r²SCANh predicts that LiAu₃Ga₄S₈ (Pmc2₁) has a calculated band gap of 2.51 eV. Meep, on r²SCAN gives Hf₂RhIr (Cmcm) (gap: HSE06) a mask's difference in best focus between two pitches of 6.8 nm and a contrast of the mask's dense lines of 93.4 %. DFT (r2SCAN) gives Ba₃Bi₄O₁₂ (P4/mmm) a shear modulus of 67 GPa and a Young's modulus of 169 GPa. DD-RSH-CAM with spin-orbit coupling gives ZnAl₃ZrN₅ (P2₁) a calculated band gap of 5.14 eV. a photodiode's simulation (drift-diffusion, with HSE06's gap and AMSET on r²SCAN's bands) gives BaZn4Se5 (P-4m2) (wavelength: 355, thickness: 2000, diameter: 80, bias: 5, gap: HSE06, bands: semilocal) a photodiode bandwidth of 1.92 GHz, a quantum efficiency at 355 nm of 100 %, a bandwidth-efficiency product of 1.92 GHz and a saturation current density of 146.2 A/cm². DFT (r2SCAN) gives Hf₄Ni₃CuSn₄ (P4̄3m) a volume of 18.8 Å³/atom. DFT (r2SCAN) predicts that La₅Ru₄As₄O₆ (I4/mmm) has a density of 7.16 g/cm³, an energy above competing phases of 29 meV/atom, a cohesive energy of 6.16 eV/atom and a states at Fermi level of 0.33 per eV per atom. DFT (r2SCAN) gives SrCaO₂ (R3̄m) a volume of 15.4 Å³/atom.